Calculated properties

Within r²SCAN, ZnHfO3 [R3c, #161] is found to have a lowest optical phonon at the zone centre (negative if imaginary) of 80.47 cm⁻¹, a mean electronic relative permittivity of 4.383, a long-wavelength refractive index (mean over directions) of 2.094 and a birefringence (extraordinary less ordinary index) of -0.031.
Al8PAs7 [R3m] was studied in GGA-PBEsol, where its static permittivity equals 11.4.
BaAl2S4 [I422, #97] was studied in mTASK (remark: doubtful), where its hole mass (harmonic mean over directions) equals 2.037 m_e.
MoAlN2 [I41/amd, #141] was studied in PET-OMat-S (machine-learned potential), where its energy of formation equals -0.62 eV per atom.
GdPt5Al2 [I4/mmm, #139] was studied in HSE, where its computed band gap equals 0.00 eV.
Within GGA-PBEsol, NbTiCN [P2/m] is found to have a volume of 10.2 Å³ per atom.
ordered Ga0.25Al0.75Sb [R3m, #160] was studied in r²SCAN, where its volume equals 29.3 Å³ per atom.
NaBrF2 [P63/mmc] (-0.5% uniaxial strain along [0001]) was studied in GGA-PBEsol, where its lowest optical phonon at the zone centre (negative if imaginary) equals -33.84 cm⁻¹, its mean electronic relative permittivity equals 2.440 and its long-wavelength refractive index (mean over directions) equals 1.562.
Within HSE, Lu4Ir2AgAuC2 [I4/mmm] is found to have a density of states within about 0.2 eV of the Fermi level of 0.210 states/eV per atom.
Within r²SCAN-L, TiNbO4 [I-4m2, #119] ([001] axis strained uniaxially by +2%) is found to have a net moment of 0.11 μB per atom.
Within LDA, PdAuCuZn [Pmmm, #47] is found to have a density of states within about 0.2 eV of the Fermi level of 0.180 states/eV per atom and a mean Fermi velocity of 7.597 10⁵ m/s.
Within revTPSS, Hg4SnS4Te [R3m, #160] is found to have a density of states within about 0.2 eV of the Fermi level of 0.240 states/eV per atom.